| crystal | system | theory | remark | log10 θeq of the intact molecule at 250 °C, neglecting reactions |
|---|---|---|---|---|
| methylated amorphous SiO2 (a model of SiOCH), with 2.8 Si-CH3 and 1.4 OH per nm² | butanethiol adsorbed, 1.45 nm² cell, gas at 10 Pa | transition-state theory on r2SCAN+rVV10 | not checked against measurements; one patch of a glass that a learned potential made; the slab may have a lower form | -6.4 |